Computed values

When Fe1 Ni1 Si4 [No. 141] is calculated with r2SCAN meta-GGA, the density ρ is 4.93 g cm⁻³, the energy relative to competing phases is 25 meV/atom, the cohesive energy is 4.96 eV per atom and the DOS at EF is 0.32 per eV per atom.
We ran r2SCAN meta-GGA on Cl6 Lu1 Tm1 [No. 15] and found that its density ρ is 3.76 g cm⁻³ and its energy relative to competing phases is 1 meV/atom.
When Mo3N4 [Pm-3m] is calculated with DFT (PBEsol), the density ρ is 7.91 g cm⁻³, the energy relative to competing phases is 307 meV/atom and the DOS at EF is 0.55 per eV per atom.
We ran r2SCAN+rVV10 on Cs1 Rh28 Te4 [No. 123] and found that its density ρ is 9.93 g cm⁻³, its energy relative to competing phases is 43 meV/atom, its cohesive energy is 5.37 eV per atom and its DOS at EF is 0.99 per eV per atom.
When GdSnMoI7O24 [P1] is calculated with r2SCAN+rVV10, the density ρ is 5.20 g cm⁻³, the energy relative to competing phases is 57 meV/atom and the cohesive energy is 3.62 eV per atom.
We ran r2SCAN meta-GGA on Ge2 Mn7 Rb1 [No. 63] and found that its density ρ is 4.97 g cm⁻³, its energy relative to competing phases is 75 meV/atom, its cohesive energy is 3.17 eV per atom and its DOS at EF is 0.43 per eV per atom.
When As4 Mg1 Sc4 Te1 [No. 129] is calculated with r2SCAN+rVV10, the density ρ is 4.88 g cm⁻³, the energy relative to competing phases is 43 meV/atom, the cohesive energy is 4.79 eV per atom and the DOS at EF is 0.10 per eV per atom.
We ran r2SCAN meta-GGA on As6 Cd1 O24 Ti4 [No. 148] and found that its density ρ is 3.91 g cm⁻³, its energy relative to competing phases is 0 meV/atom and its cohesive energy is 5.02 eV per atom.
When Nb5Pd5Te2 [P-4m2] is calculated with r2SCAN meta-GGA, the density ρ is 8.73 g cm⁻³, the energy relative to competing phases is 105 meV/atom, the cohesive energy is 5.11 eV per atom and the DOS at EF is 0.69 per eV per atom.
When Gd5 Ir1 Sb4 [No. 87] is calculated with r2SCAN+rVV10, the density ρ is 8.43 g cm⁻³, the energy relative to competing phases is 151 meV/atom and the cohesive energy is 5.11 eV per atom.
We ran r2SCAN meta-GGA on Co45 N8 Pt15 [No. 164] and found that its density ρ is 12.28 g cm⁻³, its energy relative to competing phases is 89 meV/atom, its cohesive energy is 4.96 eV per atom and its DOS at EF is 0.74 per eV per atom.
We ran r2SCAN+rVV10 on NaNdGa4Se8 [Fddd] and found that its density ρ is 5.09 g cm⁻³ and its energy relative to competing phases is 1 meV/atom.